Computed values

Ta5W2 (space group C2/m) was studied in EAM (force field), where its G_VRH equals 86.57 GPa, its Young's modulus (Voigt–Reuss–Hill average) equals 229.4 GPa, its ν_H equals 0.325, its longitudinal sound speed in the polycrystalline material equals 4.374 km s⁻¹, its transverse sound velocity v_t of the polycrystalline aggregate equals 2.228 km s⁻¹ and its Debye temperature from elastic constants equals 287.4 K.
NaAlAs (space group C2/m) was studied in DFT-r2SCAN, where its V/N equals 22.0 Å3/atom.
WIrCo2 (space group Cmcm) (+0.8% (010) biaxial strain) was studied in DFT-PBEsol, where its magnetic moment per atom equals 0.14 μB/atom.
Within PBEsol+SOC, CrRh3 (space group Pm-3m) (-2% (001) biaxial strain) is found to have a calculated E_gap of 0.00 eV.
Within TM, CsBe4As2P (space group C2/m) is found to have a V/N of 17.4 Å3/atom.
H2ZnF4 (space group C2/m) was studied in r2SCAN+D3(BJ), where its calculated E_gap equals 5.32 eV.
In experiments on LiAlO2 (phase not stated) at ambient pressure, the density is 2.55 g/cm³. Within DFT-HSE06, LiAlO2 (space group P6_3/mmc) (at p = 4 GPa) is found to have a unit cell dimension a of 2.835 angstrom, a c-axis lattice parameter of 10.83 angstrom, a ρ_calc of 2.904 g/cm³, an average nearest-neighbour interatomic distance of 1.774 angstrom, a minimum first-shell coordination distance d_min of O of 1.729 angstrom and a longest O bond length in the first coordination shell of 1.907 angstrom.
Within DFT-r2SCAN, BeHgPbSe4 (space group Ama2) is found to have a V/N of 26.9 Å3/atom.
Within r2SCAN+rVV10, Pb2In2S3Po2 (space group P-3m1) (+2.4% (0001) biaxial strain) is found to have an out-of-plane strain ε_⊥ for the (0001) orientation of -2.515 %.
Within PET-OMat-S (machine-learned potential), In2AsP (space group Pmn2_1) is found to have a total energy with respect to the Cm-ordered phase of -0.826 meV atom⁻¹.
Within PBEsol+DMFT, MnCo (space group Cmmm) (remark: not the ground state) is found to have a highest long-lived on-site d-electron moment in the paramagnetic (PM) phase of 1.383 μ_B, a largest equal-time local magnetic moment of any d shell of 2.440 μ_B and a quasiparticle mass enhancement of 2.326.
Au3AlSbBi (space group P2_1/m) was studied in DFT-PBEsol, where its ρ_calc equals 12.23 g/cm³, its average nearest-neighbour interatomic distance equals 2.688 angstrom, its unit cell dimension a equals 7.008 angstrom, its b equals 4.163 angstrom, its c-axis lattice parameter equals 8.933 angstrom and its angle β between the conventional lattice vectors a and c equals 98.81 °.